Computed values

Formula, Space group, System, Method, Remark, Result
clean w-ZnO(10-10), -, "top Zn atom (originally bonded to 3 O) carrying 2 Cl and 2 CO (the surface has 2 H on its O atoms), 1.34 nm² cell", r2SCAN+rVV10, a state may be metastable, "Bader partial charge on the zinc atom 1.25 e; Q_Bader(ligands, total) -1.25 e; outward displacement of the Zn atom 2.13 Å; bond length from the Zn atom to its nearest bonded surface atom 1.90 Å; number of unbroken bonds between the Zn atom and the surface 1"
luzonite Ga₃AlAs₄, -, "zinc on the aluminum site, an ordered alloy", r2SCAN, -, zinc Bader net charge at a total defect charge of -1 0.57 e
alpha-Ga2O3, R-3c, Zn on Ga's site, r2SCAN, -, zinc Bader net charge at a total defect charge of +1 1.52 e; zinc Bader net charge at a total defect charge of -1 1.37 e
(100) facet of δ-ZnCl₂, -, "top Zn atom (originally bonded to 4 Cl) carrying 1 TMEDA (TMEDA = tetramethylethylenediamine), 1.82 nm² cell", r2SCAN+rVV10, -, "Bader partial charge on the zinc atom 1.23 e; Q_Bader(ligands, total) 0.22 e; outward displacement of the Zn atom 1.22 Å; bond length from the Zn atom to its nearest bonded surface atom 2.42 Å; number of unbroken bonds between the Zn atom and the surface 4"
ZnF₂(110), -, "top Zn atom (originally bonded to 5 F) carrying 2 NH3, 1.65 nm² cell", r2SCAN+rVV10, a state may be metastable, "Bader partial charge on the zinc atom 1.42 e; Q_Bader(ligands, total) 0.27 e; outward displacement of the Zn atom 1.21 Å; bond length from the Zn atom to its nearest bonded surface atom 2.05 Å; number of unbroken bonds between the Zn atom and the surface 3"
ScAl7N8, Cm, "interstitial Zn, an ordered alloy", r2SCAN, -, zinc Bader net charge at a total defect charge of +2 0.96 e; zinc Bader net charge at a total defect charge of 0 -0.21 e; zinc Bader net charge at a total defect charge of -1 -0.64 e; zinc Bader net charge at a total defect charge of -2 -1.09 e
ferroelectric lithium tantalate, R3c, zinc on the tantalum site, r2SCAN, this charge state isn't settled, zinc Bader net charge at a total defect charge of +2 1.37 e; zinc Bader net charge at a total defect charge of -3 1.42 e
4H-silicon carbide, P6₃mc, "zinc on the silicon site, on the 2b site with 4 C neighbours at a mean 1.89 Å", r2SCAN, -, zinc Bader net charge at a total defect charge of -1 0.87 e; zinc Bader net charge at a total defect charge of -2 0.86 e
tetragonal BTO, P4mm, zinc on the titanium site, r2SCAN, the perfect host is probably unstable at 0 K, zinc Bader net charge at a total defect charge of 0 1.34 e; zinc Bader net charge at a total defect charge of -2 1.37 e
clean GaN (10-10) facet, -, "neutral Zn atom on Ga's site, 1.32 nm² cell", r2SCAN+rVV10, a carrier lies partly on the slab's underside, Bader charge of the Zn atom (in the top atomic layer) 1.12 e; Bader charge of the Zn atom (in the second atomic layer) 1.17 e; Bader charge of the Zn atom (in the third atomic layer) 1.10 e; Bader charge of the Zn atom (in the fourth atomic layer) 1.14 e; Bader charge of the Zn atom (in the sixth atomic layer) 1.14 e
(111)A-oriented GaAs with a clean 2×2 surface, -, "neutral Zn atom on Ga's site, 1.66 nm² cell", r2SCAN+rVV10, a carrier lies partly on the slab's underside, Bader charge of the Zn atom (in the top atomic layer) 0.51 e; Bader charge of the Zn atom (in the third atomic layer) 0.54 e; Bader charge of the Zn atom (in the fifth atomic layer) 0.58 e